Computed values

La10Si8O3 (P6/mmm), Ir at infinite dilution / r²SCAN (remark: it replaces Si) / ΔH_soln (at solute saturation) 0.31 eV / volume difference relative to the pure host 0.3 Å³ per solute atom
WCoP (Pnma), Cu at infinite dilution / r²SCAN (remark: it replaces W) / ΔH_soln (at solute saturation) 0.44 eV / volume difference relative to the pure host -1.6 Å³ per solute atom
MgNi2Sn (Fm-3m), Pd at infinite dilution / r²SCAN (remark: it replaces Ni) / ΔH_soln (at solute saturation) 0.27 eV / volume difference relative to the pure host 5.5 Å³ per solute atom
α-Ta2C, Ru at infinite dilution / r²SCAN (remark: it replaces Ta) / ΔH_soln (at solute saturation) 1.39 eV / volume difference relative to the pure host -3.8 Å³ per solute atom
V2B3 (Cmcm), dilute Cu solute / r²SCAN (remark: it replaces V) / ΔH_soln (at solute saturation) 1.53 eV / volume difference relative to the pure host 0.2 Å³ per solute atom
Hf3Cu4Si2 (P-62m), dilute Pt solute / r²SCAN (remark: it replaces Cu) / ΔH_soln (at solute saturation) 0.05 eV / volume difference relative to the pure host 3.5 Å³ per solute atom
Fe2AlB2 (Cmmm), dilute O solute on B's site / r²SCAN / ΔH_soln (at solute saturation) 5.71 eV / volume difference relative to the pure host 4.8 Å³ per solute atom
Ca2Zn15Ga2 (R-3m), Al at infinite dilution / r²SCAN (remark: it replaces Ga) / ΔH_soln (at solute saturation) -0.03 eV / volume difference relative to the pure host -0.3 Å³ per solute atom
layered perovskite Sr2RuO4 (I4/mmm), dilute Ga solute / r²SCAN (remark: it replaces Ru) / ΔH_soln (at solute saturation) -0.05 eV / volume difference relative to the pure host -0.7 Å³ per solute atom
Ni4Ge3Si (P21/m), dilute P solute / r²SCAN (remark: it replaces Si) / ΔH_soln (at solute saturation) 0.07 eV / volume difference relative to the pure host 0.0 Å³ per solute atom
AlB2-type HfB2, dilute O replacing B (O_B) / r²SCAN / ΔH_soln (at solute saturation) 6.04 eV / volume difference relative to the pure host 5.6 Å³ per solute atom
SrMo6S8 (R-3), Au at infinite dilution / r²SCAN (remark: it replaces S) / ΔH_soln (at solute saturation) 0.99 eV / volume difference relative to the pure host 1.6 Å³ per solute atom
TaW (Fd-3m), P at infinite dilution / r²SCAN (remark: it replaces Ta) / ΔH_soln (at solute saturation) 2.96 eV / volume difference relative to the pure host -4.6 Å³ per solute atom
D03 Cu3Al, As at infinite dilution / r²SCAN (remark: it replaces Al) / ΔH_soln (at solute saturation) 1.29 eV / volume difference relative to the pure host 3.4 Å³ per solute atom
ZrNi2Zn20 (Fd-3m), Al at infinite dilution / r²SCAN (remark: it replaces Zn) / ΔH_soln (at solute saturation) 0.00 eV / volume difference relative to the pure host 0.3 Å³ per solute atom
Sc3GaN (Pm-3m), dilute O replacing N (O_N) / r²SCAN / ΔH_soln (at solute saturation) 0.00 eV / volume difference relative to the pure host -1.8 Å³ per solute atom